HSEsol predicts that a nanosheet of CrPCl (uniaxially strained in-plane by +1%, normal to a shortest lattice vector) (remark: doubtful) has an ionization potential (IP) of 6.98 eV.
DFT-LDA gives a sheet of PbO (+1.5% biaxial strain in its plane) an ionization potential (IP) of 5.01 eV.
PBEsol+D3 gives a nanosheet of stannous oxide an ionization potential (IP) of 5.56 eV.
DFT (PBEsol) predicts that a nanosheet of tungsten molybdenum selenide (WMoSe<sub>4</sub>) has an ionization potential (IP) of 5.34 eV.
HSE03 gives a sheet of WSe2 (+0.5% biaxial strain in its plane) an ionization potential (IP) of 5.44 eV.
HSE06@PBE gives a nanosheet of WSSe (uniaxial Δa/a<sub>0</sub> = +4% at fixed transverse dimensions, with a the shortest lattice vector) an ionization potential (IP) of 5.54 eV.
hybrid DFT (HSE06) predicts that a nanosheet of stannic oxide (in-plane uniaxial ε = +2%, ⊥ shortest lattice translation, other dimensions kept constant) has an ionization potential (IP) of 9.52 eV.
DFT (PBEsol) gives a sheet of Cu2WS4 (+1% uniaxial strain in its plane, at right angles to a shortest lattice vector) an ionization potential (IP) of 5.70 eV.
DFT (PBEsol) gives a nanosheet of arsenic(III) selenide (in-plane uniaxial ε = +2.4%, ⊥ shortest lattice translation, other dimensions kept constant) an ionization potential (IP) of 5.24 eV.
hybrid DFT (HSE06) predicts that a nanosheet of CuSbBr<sub>4</sub> has an ionization potential (IP) of 5.95 eV.
hybrid DFT (HSE06) predicts that a nanosheet of Ge<sub>2</sub>SSe has an ionization potential (IP) of 4.50 eV.
rVV10 predicts that a nanosheet of ScSb<sub>3</sub>Se<sub>3</sub>Te<sub>3</sub> has an ionization potential (IP) of 5.25 eV.
hybrid DFT (HSE06) predicts that a nanosheet of cadmium(II) chloride (uniaxially strained in-plane by +1%, normal to a shortest lattice vector) has an ionization potential (IP) of 8.83 eV.
TPSS gives a nanosheet of indium(II) sulfide (uniaxially strained in-plane by -0.75%, normal to a shortest lattice vector) an ionization potential (IP) of 6.48 eV.
BLYP+D3 gives a nanosheet of antimony(III) sulfide (strained -2% along both in-plane axes) an ionization potential (IP) of 5.85 eV.
hybrid DFT (HSE06) predicts that a nanosheet of AlGa<sub>2</sub>Sb<sub>3</sub>S<sub>9</sub> (remark: doubtful) has an ionization potential (IP) of 6.26 eV.